When Li7NpSe6 (R3) is calculated with r²SCAN, the ΔEf is -1.37 eV/atom.
When monoclinic Ca-Rh-Ga compound Ca3RhGa3 (C2/m) is calculated with r²SCAN, the ΔEf is -0.61 eV/atom.
We ran r²SCAN on rhombohedral Mg-In-Ga compound Mg12InGa6 (R-3) and found that its ΔEf is -0.08 eV/atom.
We ran r2SCAN+rVV10 on Ca2InBiAs (P21/m) and found that its ΔEf is -0.92 eV/atom.
We ran r²SCAN on monoclinic CaPuGe2O7 (C2) and found that its ΔEf is -2.58 eV/atom.
When tetragonal yttrium scandium arsenide (YScAs) (P4/nmm) is calculated with r²SCAN, the ΔEf is -1.18 eV/atom.
When orthorhombic La-Ru-Ga compound La2Ru3Ga5 (Ibam) is calculated with r²SCAN, the ΔEf is -0.55 eV/atom.
When orthorhombic Ca-Mg-Pd compound Ca3MgPd3 (Cmcm) is calculated with r²SCAN, the ΔEf is -0.67 eV/atom.
We ran r²SCAN on cubic Ta-Mn-Ru compound TaMnRu2 (Fm-3m) and found that its ΔEf is -0.40 eV/atom.
When Mn6Fe7 (R-3m) is calculated with r²SCAN, the ΔEf is 0.04 eV/atom.
We ran r²SCAN on Sc6Ru5Sn (Immm) and found that its ΔEf is -0.63 eV/atom.
We ran r2SCAN+rVV10 on rhombohedral platinum telluride (PtTe) (R-3m) and found that its ΔEf is -0.33 eV/atom.
We ran r²SCAN on orthorhombic tantalum vanadium boride (Ta3V2B6) (Cmmm) and found that its ΔEf is -0.86 eV/atom.
When trigonal Mg-Au-Ga compound Mg2Au3Ga (P-3m1) is calculated with r²SCAN, the ΔEf is -0.45 eV/atom.
When cubic Sc-Co-Ni-Al compound ScCoNiAl (F-43m) is calculated with r²SCAN, the ΔEf is -0.55 eV/atom.
When Ca3Tl5 (Cmcm) is calculated with r²SCAN, the ΔEf is -0.41 eV/atom.
When tetragonal Eu2Sc2Ge2O (I4/mmm) is calculated with r²SCAN, the ΔEf is -1.63 eV/atom.
When orthorhombic Sc-Zr-Au compound Sc4ZrAu5 (Pmmm) is calculated with r²SCAN, the ΔEf is -0.79 eV/atom.
We ran r²SCAN on La14AlSn (P4/mmm) and found that its ΔEf is -0.18 eV/atom.
We ran r²SCAN on ScHf5Rh6 (Cmmm) and found that its ΔEf is -0.91 eV/atom.
When monoclinic tantalum niobium telluride (TaNb2Te6) (C2/m) is calculated with r2SCAN+rVV10, the ΔEf is -0.50 eV/atom.
We ran r2SCAN+U on hexagonal RbNiF3 (P63/mmc) and found that its ΔEf is -2.65 eV/atom.
When triclinic Co-Ir compound Co4Ir3 (P-1) is calculated with r²SCAN, the ΔEf is 0.08 eV/atom.
We ran r²SCAN on orthorhombic cobalt uranium sulfide (CoUS3) (Pnma) and found that its ΔEf is -1.28 eV/atom.
We ran r²SCAN on SrPdCuSn2 (I-4m2) and found that its ΔEf is -0.53 eV/atom.
We ran r²SCAN on monoclinic Li2NbOF5 (C2) and found that its ΔEf is -3.23 eV/atom.
We ran r2SCAN+U+rVV10 on monoclinic potassium lead cobalt chloride (KPbCoCl5) (C2/c) and found that its ΔEf is -1.43 eV/atom.
When tetragonal Fe-Pd-Au compound Fe2Pd3Au (P4/mmm) is calculated with r²SCAN, the ΔEf is -0.13 eV/atom.
When orthorhombic Ba-Sr-Au compound Ba5Sr2Au (Cmc21) is calculated with r²SCAN, the ΔEf is -0.17 eV/atom.
We ran r2SCAN+U+rVV10 on monoclinic potassium strontium iron chloride (KSrFeCl5) (C2/c) and found that its ΔEf is -2.02 eV/atom.
We ran r²SCAN on Sc2Rh5CuB2 (P4/mbm) and found that its ΔEf is -0.78 eV/atom.
We ran r²SCAN on monoclinic cesium thorium plutonium oxide (Cs2ThPu3O12) (C2/m) and found that its ΔEf is -2.85 eV/atom.